DFT results

K2TlBi3S6 in C2/m was studied in DFT-PBEsol (remark: doubtful: it relaxed to a cell whose proportions differ from the given one's by over 8%), where its mh* (harmonic average over directions) equals 0.488 m0, its G_VRH equals 24.41 GPa, its Hill-averaged Young's modulus equals 61.75 GPa, its highest Gamma-point phonon wavenumber of the calculated cell equals 246.3 1/cm, its ΔE_mix vs. R3̄m TlBiS₂ and R3̄m KBiS₂ equals -1.777 meV/atom and its Poisson's ratio (Hill) equals 0.265.

Sr₂Cl₃I in P6̄m2 was studied in DFT-r2SCAN, where its mh* (harmonic average over directions) equals 2.219 m0.

BiSb₅Se₃Te₆ in Cm was studied in r2SCAN+rVV10 (remark: doubtful: the gap is so narrow that the bands may be inverted), where its mh* (harmonic average over directions) equals 0.102 m0.

A freestanding sheet of BiSb₅Te₉ in Cm (layer number N = 1) was studied in r2SCAN+D3(BJ), where its mh* (harmonic average over directions) equals 0.479 m0.

A freestanding sheet of Sn₂SSe in Amm2 (2L) was studied in rev-vdW-DF2 (remark: doubtful), where its mh* (harmonic average over directions) equals 0.140 m0.

MgCd4HgSeS5 in Cm was studied in DFT-PBEsol, where its mh* (harmonic average over directions) equals 0.314 m0 and its ΔE_mix vs. Cm MgCd₄HgSe₆ and Cm MgCd₄HgS₆ equals 7.352 meV/atom.

A freestanding sheet of boron monoarsenide in P3m1 (4L) was studied in DFT (LDA) (remark: doubtful), where its mh* (harmonic average over directions) equals 0.539 m0.

Within DFT-r2SCAN, Tl₂ClBr in R3̄m (remark: doubtful) is found to have a mh* (harmonic average over directions) of 0.392 m0.

SiGe₅C₆ in P31m was studied in WC, where its mh* (harmonic average over directions) equals 0.448 m0.

Within LDA+U, LiSbSn₂O₆ in R3 is found to have a mh* (harmonic average over directions) of 1.456 m0.

Within DFT-PBE, Mg₂CdZnO₄ in P3m1 is found to have a mh* (harmonic average over directions) of 1.108 m0.

Within PBE+D3(BJ), a freestanding sheet of W₂SSe₃ in Pmc2₁ (layer number N = 1) is found to have a mh* (harmonic average over directions) of 0.452 m0.

Within DFT-PBE, a freestanding sheet of WMoO₆ in Pmn2₁ (2L) is found to have a mh* (harmonic average over directions) of 1.198 m0.

HfTiN2BrCl in Pm was studied in DFT (LDA) (remark: doubtful), where its mh* (harmonic average over directions) equals 0.433 m0.

A freestanding sheet of zirconium chloronitride in R3̄m (2L) was studied in DFT-r2SCAN, where its mh* (harmonic average over directions) equals 1.396 m0.

Within DFT (LDA), CdMg3SeTe2S in Pmm2 is found to have a mh* (harmonic average over directions) of 0.598 m0, a G_VRH of 13.91 GPa, a Hill-averaged Young's modulus of 38.00 GPa, a highest Gamma-point phonon wavenumber of the calculated cell of 321.9 1/cm, a Poisson's ratio (Hill) of 0.366 and a polycrystalline longitudinal sound velocity of 4.039 km s⁻¹.

Within WC, Cd₂Al₃GaS₈ in C2 (remark: doubtful) is found to have a mh* (harmonic average over directions) of 2.043 m0.

Hf₄TiSnSiGeO₁₆ in Pmmm was studied in DFT-r2SCAN, where its mh* (harmonic average over directions) equals 1.867 m0.

Within RPBE, KAgAlF5 in Pmmm (remark: doubtful) is found to have a mh* (harmonic average over directions) of 5.385 m0.

Within PBE+D3(BJ), Hf₂SnS₃Se₃ in Cm (remark: doubtful: the gap is so narrow that the bands may be inverted) is found to have a mh* (harmonic average over directions) of 0.386 m0.

Within DFT-r2SCAN, ScGaIn₂O₆ in R3 is found to have a mh* (harmonic average over directions) of 1.931 m0.

GaAl4P4As in R3m was studied in AM05, where its mh* (harmonic average over directions) equals 0.315 m0.

Within DFT-PBEsol, ScBiAl₂O₆ in P4₂/mcm is found to have a mh* (harmonic average over directions) of 0.898 m0.

Within DFT-PBEsol, Na2Li2AgCl3Br2 in Imm2 (remark: doubtful) is found to have a mh* (harmonic average over directions) of 1.737 m0.

A freestanding sheet of CdZnCl₂Br₂ in Cm (2L) was studied in r2SCAN+D3(BJ), where its mh* (harmonic average over directions) equals 0.856 m0.

Within DFT-PBEsol, InGaAl₂Sb₄ in I4̄2m is found to have a mh* (harmonic average over directions) of 0.089 m0, a G_VRH of 27.08 GPa, a Hill-averaged Young's modulus of 68.95 GPa, a highest Gamma-point phonon wavenumber of the calculated cell of 315.6 1/cm, a Poisson's ratio (Hill) of 0.273 and an empirically estimated Vickers hardness of 4.089 GPa.

Within optB86b-vdW, Ti₂Pt₂GeSi in R3m is found to have a mh* (harmonic average over directions) of 0.708 m0.

InGaSe2 in R3m was studied in DFT-r2SCAN, where its mh* (harmonic average over directions) equals 0.207 m0.

Rb₄Al₃GaO₈ in P4̄m2 was studied in DFT-PBE (remark: doubtful), where its mh* (harmonic average over directions) equals 2.029 m0.

thallium tantalum selenide in I4̄3m was studied in DFT-r2SCAN (remark: doubtful), where its mh* (harmonic average over directions) equals 0.832 m0.

In₃GaSe₄ in P2₁/m was studied in PBE+D3(BJ), where its mh* (harmonic average over directions) equals 0.131 m0.

Within DFT-PBEsol, Cs₃Cd₂PbF₉ in P3̄m1 is found to have a mh* (harmonic average over directions) of 1.067 m0 and a ΔE_mix vs. Pm3̄m CsPbF₃ and Pm3̄m CsCdF₃ of -2.497 meV/atom.